Simulation summary

Calculations on I41md TaP(101) on Fm-3m TaN(100), fit 2 with r²SCAN+rVV10 yield a separation work of 2.88 J/m², a minimum distance across the interface d_min of 2.37 Å and a ΔΦ (TaP relative to TaN) of 1.61 eV.

Calculations on Pm-3m KTaO3(100) on Fm-3m CaS(100) with r²SCAN+rVV10 yield a separation work of 0.473 J/m², a minimum distance across the interface d_min of 2.50 Å and an interfacial dipole of -1.89 eV.

Calculations on Re (0001) on SrF2 (111) with r²SCAN+rVV10 (remark: this method failed a lab check: a work of adhesion's change between two substrates) yield an ideal work of separation (W_sep) of 0.560 J/m², an interfacial work of adhesion (bounded above by 2γ of the metal) of 0.556 J/m² and a Young contact angle θ_Y of 146 degrees.

Calculations on Fm-3m Ag(111) on C2/c CaAl4O7(100), fit 2 with r²SCAN+rVV10 (remark: this method failed a lab check: work of separation) yield a separation work of 0.591 J/m².

Calculations on the trigonal TiS2 (0001)/cubic Tm2O3 (110) interface with r²SCAN+rVV10 yield a separation work of 0.521 J/m², a minimum distance across the interface d_min of 2.84 Å and an interfacial dipole of 0.987 eV.

With r²SCAN+rVV10, we obtain for the cubic Ca (100)/monoclinic ZrSe3 (001) interface (remark: this method failed a lab check: work of separation) a separation work of 1.86 J/m².

With r²SCAN+rVV10, we obtain for the rhombohedral PdCoO2 (01-12)/tetragonal Sr2Nb5O9 (001) interface a separation work of 1.71 J/m², a minimum distance across the interface d_min of 2.04 Å and a ΔΦ (PdCoO2 relative to Sr2Nb5O9) of 2.22 eV.

Calculations on I-42d ZnSiAs2(110) on P41212 MgAs4(100) with r²SCAN+rVV10 yield a separation work of 0.780 J/m², a minimum distance across the interface d_min of 2.34 Å and an interfacial dipole of 0.215 eV.

With r²SCAN+rVV10, we obtain for P-3m1 AgScSe2(10-12) on C2/c Al2Ge2O7(100) a separation work of 0.777 J/m², a minimum distance across the interface d_min of 1.87 Å and an interfacial dipole of -0.759 eV.

With r²SCAN+rVV10, we obtain for the tetragonal CuGaS2 (101)/orthorhombic OsP2 (010) interface, lattice match 2 a separation work of 0.984 J/m², a minimum distance across the interface d_min of 2.12 Å and an interfacial dipole of -0.159 eV.

With r²SCAN+rVV10, we obtain for the orthorhombic ZrGe2 (001)/monoclinic B4C (010) interface, lattice match 2 (remark: this method failed a lab check: work of separation) a separation work of 2.84 J/m².

With r²SCAN+rVV10, we obtain for P63/mmc Cr2AlC(0001) on R-3m NaScO2(10-14), fit 2 (remark: this method failed a lab check: work of separation) a separation work of 1.14 J/m².

With r²SCAN+rVV10, we obtain for the hexagonal LaSeF (0001)/hexagonal GaS (0001) interface a separation work of 0.161 J/m², a minimum distance across the interface d_min of 2.81 Å and an interfacial dipole of 0.0743 eV.

Calculations on the trigonal Pd3P2S8 (0001)/tetragonal Sr4As2O (001) interface with r²SCAN+rVV10 yield a separation work of 0.270 J/m², a minimum distance across the interface d_min of 3.05 Å and an interfacial dipole of 1.54 eV.

Calculations on the β-ThCl4 (101)/mullite-type Bi2Al4O9 (100) interface, lattice match 2 with r²SCAN+rVV10 yield a separation work of 0.140 J/m², a minimum distance across the interface d_min of 3.34 Å and an interfacial dipole of 0.0583 eV.

Calculations on the cubic InP (110)/cubic SrF2 (110) interface, lattice match 4 with r²SCAN+rVV10 yield a separation work of 0.378 J/m², a minimum distance across the interface d_min of 2.12 Å and an interfacial dipole of 2.22 eV.

With r²SCAN+rVV10, we obtain for Pb(111) on Ti-ended Ti2AlC(0001) (211 MAX structure) an ideal work of separation (W_sep) of 2.76 J/m², an interfacial work of adhesion (bounded above by 2γ of the metal) of 0.931 J/m², a Young contact angle θ_Y of 0 degrees and a vertical distance across the interface of 2.47 Å.

Calculations on the cubic V3Sn (111)/hexagonal CdS (10-10) interface, lattice match 2 with r²SCAN+rVV10 (remark: this method failed a lab check: work of separation) yield a separation work of 2.27 J/m².

With r²SCAN+rVV10, we obtain for the orthorhombic Al4CO4 (110)/orthorhombic Ag2SO4 (001) interface a separation work of 1.40 J/m², a minimum distance across the interface d_min of 1.86 Å and an interfacial dipole of 0.00256 eV.

With r²SCAN+rVV10, we obtain for Fd-3m Y2Ti2O7(110) on F-43m InP(110) a separation work of 0.402 J/m², a minimum distance across the interface d_min of 1.66 Å and an interfacial dipole of -1.62 eV.

With r²SCAN+rVV10, we obtain for the orthorhombic LaInO3 (001)/cuprite Cu2O (110) interface a separation work of 1.45 J/m², a minimum distance across the interface d_min of 1.84 Å and an interfacial dipole of -1.16 eV.

Calculations on the rhombohedral Pt3Te4 (0001)/rhombohedral NaLuS2 (0001) interface with r²SCAN+rVV10 (remark: this method failed a lab check: work of separation) yield a separation work of 0.409 J/m².

With r²SCAN+rVV10, we obtain for the orthorhombic LaGaO3 (001)/zinc-blende AlSb (110) interface a separation work of 1.25 J/m², a minimum distance across the interface d_min of 1.76 Å and an interfacial dipole of -0.691 eV.

Calculations on the cubic Nb3Sn (100)/orthorhombic GeAsSe (001) interface with r²SCAN+rVV10 (remark: this method failed a lab check: work of separation) yield a separation work of 2.64 J/m².